## amorphous In-Ga-Zn-O (In:Ga:Zn = 2:1:1), O atom (bonded to 2 In, 1 Ga and 1 Zn; 3.46 Å from the defect) at an O vacancy (charge +2; the missing O was bonded to 1 In and 2 Ga; nearest metals In at 2.1 Å, Ga at 2.6 Å, Ga at 2.7 Å, Zn at 3.2 Å and In at 3.3 Å)
r2SCAN results
remark: such values missed their lab check; a learned potential made the glass
quadrupole coupling C_Q of ¹⁷O: -2.54 MHz
field-gradient asymmetry η: 0.41

## amorphous In-Ga-Zn-O (In:Ga:Zn = 4:2:3), O atom (neighbours Zn at 2.05 Å (which has 4 O), In at 2.14 Å (5 O), In at 2.17 Å (6 O), In at 2.27 Å (5 O); 2.54 Å from the defect) at an O vacancy (charge 0; the missing O was bonded to 3 In and 1 Zn; nearest metals In at 1.7 Å, In at 2.1 Å, Zn at 2.4 Å, In at 2.7 Å and Zn at 3.1 Å)
HSE06 on r2SCAN geometries results
remark: such values missed their lab check; a learned potential made the glass; it may ionize in a larger cell
quadrupole coupling C_Q of ¹⁷O: -2.66 MHz
field-gradient asymmetry η: 0.61

## amorphous In-Ga-Zn oxide (In:Ga:Zn = 2:2:1), O atom (bonded to 3 In and 1 Ga; 2.99 Å from the defect) at interstitial H (charge +1; as a hydroxyl; nearest metals Ga at 2.3 Å, Ga at 2.5 Å, Ga at 2.5 Å, In at 2.6 Å and Zn at 3.0 Å)
r2SCAN results
remark: such values missed their lab check; a learned potential made the glass
quadrupole coupling C_Q of ¹⁷O: -3.59 MHz
field-gradient asymmetry η: 0.66

## amorphous In-Ga-Zn-O (In:Ga:Zn = 3:1:2), O atom (bonded to 3 In and 1 Zn at 2.02 to 2.27 Å), sample 5, generated by quenching, no defect introduced
HSE06 on r2SCAN geometries results
remark: such values missed their lab check; a learned potential made the glass
quadrupole coupling C_Q of ¹⁷O: -1.16 MHz

## low-density a-InGaZnO4 (ρ = 5.53 g/cm³), O atom (bonded to 2 In and 2 Zn; 3.59 Å from the defect) at an O vacancy (charge 0; the missing O was bonded to 3 In and 1 Zn; nearest metals In at 1.7 Å, Zn at 2.0 Å, In at 2.5 Å, In at 2.9 Å and In at 2.9 Å)
r2SCAN results
remark: such values missed their lab check; a learned potential made the glass
quadrupole coupling C_Q of ¹⁷O: 2.28 MHz
field-gradient asymmetry η: 0.61

## amorphous In-Ga-Zn-O (In:Ga:Zn = 1:1:2), O atom (bonded to 1 In, 1 Ga and 1 Zn; 3.69 Å from the defect) at an O vacancy holding two H (charge +2; as one H on metal and a hydroxyl; the missing O was bonded to 2 In and 2 Zn; nearest metals Zn at 1.8 Å, In at 2.1 Å, In at 2.4 Å, Zn at 3.0 Å and Ga at 3.4 Å)
LAK on r2SCAN geometries results
remark: such values missed their lab check; a learned potential made the glass
quadrupole coupling C_Q of ¹⁷O: 4.07 MHz

## amorphous In-Zn-O with In:Zn = 1:1, O atom (bonded to 3 In and 1 Zn; 2.96 Å from the defect) at an O vacancy holding one H (charge -1; as H on metal; the missing O was bonded to 2 In and 1 Zn; nearest metals In at 1.9 Å, Zn at 2.1 Å, In at 2.2 Å, In at 3.2 Å and Zn at 3.6 Å)
r2SCAN results
remark: such values missed their lab check; a learned potential made the glass; the structure isn't a minimum in HSE06; it may ionize in a larger cell; metals trap two of the electrons, and in HSE06 such forms are almost never as stable as charge +1
quadrupole coupling C_Q of ¹⁷O: 1.83 MHz
field-gradient asymmetry η: 0.83

## amorphous In-Ga-O with In:Ga = 2:1, O atom (bonded to 3 In; 3.09 Å from the defect) at an O vacancy (charge 0; the missing O was bonded to 1 In and 2 Ga; nearest metals Ga at 2.0 Å, In at 2.1 Å, Ga at 2.3 Å, In at 2.4 Å and In at 3.2 Å)
HSE06 on r2SCAN geometries results
remark: such values missed their lab check; a learned potential made the glass
quadrupole coupling C_Q of ¹⁷O: 4.59 MHz

## amorphous In-Zn oxide (In:Zn = 2:1), O atom (bonded to 2 In and 2 Zn; 1.87 Å from the defect) at an O vacancy (charge +2; the missing O was bonded to 1 In and 3 Zn; nearest metals Zn at 2.0 Å, Zn at 2.0 Å, Zn at 2.3 Å, In at 2.7 Å and In at 3.3 Å)
HSE06 on r2SCAN geometries results
remark: such values missed their lab check; a learned potential made the glass
quadrupole coupling C_Q of ¹⁷O: 2.30 MHz

## amorphous In-Ga-Zn-O (In:Ga:Zn = 5:1:6), O atom (bonded to 3 In and 1 Zn at 1.95 to 2.30 Å), sample 1, generated by quenching, no defect introduced
r2SCAN with semicore states results
remark: such values missed their lab check; a learned potential made the glass
quadrupole coupling C_Q of ¹⁷O: 2.86 MHz

## amorphous In-Ga-O with In:Ga = 3:1, O atom (of a hydroxyl; neighbours In at 2.08 Å (which has 5 O), In at 2.19 Å (6 O); H at 0.970 Å; 0.97 Å from the defect) at interstitial H (charge +1; as a hydroxyl; nearest metals In at 2.6 Å, In at 2.6 Å, Ga at 2.8 Å, In at 2.8 Å and In at 3.2 Å)
LAK on r2SCAN geometries results
remark: such values missed their lab check; a learned potential made the glass; includes a lasting rearrangement of the glass
quadrupole coupling C_Q of ¹⁷O: -7.16 MHz
field-gradient asymmetry η: 0.38

## amorphous form of Ga2O3, O atom (bonded to 3 Ga; 3.50 Å from the defect) at an O vacancy (charge 0; the missing O was bonded to 3 Ga; nearest metals Ga at 1.6 Å, Ga at 1.6 Å, Ga at 1.9 Å, Ga at 3.4 Å and Ga at 3.5 Å)
LAK on r2SCAN geometries results
remark: such values missed their lab check; a learned potential made the glass
quadrupole coupling C_Q of ¹⁷O: 5.10 MHz

## amorphous Ga-Zn-O with Ga:Zn = 1:5, O atom (of a hydroxyl; neighbours Zn at 2.02 Å (which has 4 O), Zn at 2.08 Å (4 O), Zn at 2.15 Å (4 O); H at 0.973 Å; 0.97 Å from the defect) at interstitial H (charge -1; as a hydroxyl; nearest metals Zn at 2.4 Å, Zn at 2.4 Å, Zn at 2.4 Å, Ga at 2.9 Å and Zn at 2.9 Å)
HSE06 on r2SCAN geometries results
remark: such values missed their lab check; a learned potential made the glass; metals trap two of the electrons, and in HSE06 such forms are almost never as stable as charge +1
quadrupole coupling C_Q of ¹⁷O: -5.65 MHz
field-gradient asymmetry η: 0.20

## amorphous Ga-Zn oxide (Ga:Zn = 2:1), O atom (bonded to 2 Ga and 1 Zn; 3.74 Å from the defect) at an O vacancy holding one H (charge +1; as H on metal; the missing O was bonded to 3 Ga; nearest metals Ga at 1.8 Å, Ga at 2.0 Å, Ga at 2.3 Å, Ga at 3.3 Å and Zn at 3.4 Å)
LAK on r2SCAN geometries results
remark: such values missed their lab check; a learned potential made the glass; the sign means little, as η is near 1
quadrupole coupling C_Q of ¹⁷O: -4.33 MHz

## amorphous Ga-Zn-O with Ga:Zn = 5:1, O atom (bonded to 2 Ga and 1 Zn; 3.55 Å from the defect) at interstitial H (charge -1; as H on metal; nearest metals Ga at 1.5 Å, Ga at 1.8 Å, Ga at 3.0 Å, Ga at 3.1 Å and Ga at 3.2 Å)
LAK on r2SCAN geometries results
remark: such values missed their lab check; a learned potential made the glass; usually not the lowest form at this charge
quadrupole coupling C_Q of ¹⁷O: 4.81 MHz

## amorphous In-Ga-Zn-O (In:Ga:Zn = 2:1:2), O atom (bonded to 1 In and 3 Zn at 1.91 to 2.14 Å), sample 1, generated by quenching, no defect introduced
r2SCAN results
remark: such values missed their lab check; a learned potential made the glass
quadrupole coupling C_Q of ¹⁷O: 1.66 MHz
field-gradient asymmetry η: 0.39

## amorphous In-Ga-Zn-O (In:Ga:Zn = 10:1:1), O atom (bonded to 3 In and 1 Ga at 2.06 to 2.27 Å), sample 3, generated by quenching, no defect introduced
r2SCAN with semicore states results
remark: such values missed their lab check; a learned potential made the glass
quadrupole coupling C_Q of ¹⁷O: -2.63 MHz

## amorphous In-Ga-Zn oxide (In:Ga:Zn = 1:1:4), O atom (bonded to 2 Ga and 1 Zn; 3.43 Å from the defect) at an O vacancy holding one H (charge -1; as H on metal; the missing O was bonded to 4 Zn; nearest metals Zn at 1.5 Å, Zn at 1.7 Å, In at 2.1 Å, Zn at 2.7 Å and Zn at 3.3 Å)
LAK on r2SCAN geometries results
remark: such values missed their lab check; a learned potential made the glass; it may ionize in a larger cell; metals trap two of the electrons, and in HSE06 such forms are almost never as stable as charge +1
quadrupole coupling C_Q of ¹⁷O: 4.62 MHz

## amorphous In-Ga-O with In:Ga = 1:2, O atom (bonded to 1 In and 2 Ga; 3.29 Å from the defect) at interstitial H (charge -1; as H on metal; nearest metals Ga at 1.5 Å, In at 3.0 Å, In at 3.0 Å, Ga at 3.1 Å and Ga at 3.2 Å)
LAK on r2SCAN geometries results
remark: such values missed their lab check; a learned potential made the glass; usually not the lowest form at this charge
quadrupole coupling C_Q of ¹⁷O: 5.60 MHz

## amorphous In-Ga-Zn-O (In:Ga:Zn = 1:2:1), O atom (bonded to 2 In and 2 Ga; 3.22 Å from the defect) at an O vacancy (charge 0; the missing O was bonded to 3 In; nearest metals In at 1.8 Å, In at 2.0 Å, In at 2.6 Å, Ga at 3.4 Å and Ga at 4.0 Å)
LAK on r2SCAN geometries results
remark: such values missed their lab check; a learned potential made the glass; includes a lasting rearrangement of the glass
quadrupole coupling C_Q of ¹⁷O: -2.92 MHz

## amorphous In-Ga-Zn oxide (In:Ga:Zn = 1:3:2), O atom (bonded to 2 In, 1 Ga and 1 Zn; 3.31 Å from the defect) at an O vacancy (charge 0; the missing O was bonded to 2 In, 1 Ga and 1 Zn; nearest metals In at 1.4 Å, Ga at 1.6 Å, In at 2.5 Å, Zn at 2.6 Å and Ga at 3.7 Å)
r2SCAN results
remark: such values missed their lab check; a learned potential made the glass
quadrupole coupling C_Q of ¹⁷O: -1.62 MHz
field-gradient asymmetry η: 0.46

## amorphous Ga-Zn-O with Ga:Zn = 1:2, O atom (bonded to 2 Ga and 2 Zn at 1.84 to 2.42 Å), sample 1, generated by quenching, no defect introduced
r2SCAN with semicore states results
remark: such values missed their lab check; a learned potential made the glass
quadrupole coupling C_Q of ¹⁷O: 4.61 MHz

## amorphous In-Ga-Zn oxide (In:Ga:Zn = 3:1:1), O atom (bonded to 3 In and 1 Ga; 3.56 Å from the defect) at interstitial H (charge -1; as a hydroxyl; nearest metals In at 2.7 Å, In at 2.7 Å, In at 3.0 Å, In at 3.3 Å and In at 3.5 Å)
r2SCAN results
remark: such values missed their lab check; a learned potential made the glass; it may ionize in a larger cell; metals trap two of the electrons, and in HSE06 such forms are almost never as stable as charge +1
quadrupole coupling C_Q of ¹⁷O: -2.47 MHz
field-gradient asymmetry η: 0.71